vdW-DF2 predicts that Cd substituting for Mg in BaCaMgAu2 (space group I-4m2) (1 in 5) has an average DOS within approximately ±0.4 eV of the Fermi level of 0.622 states/eV per atom.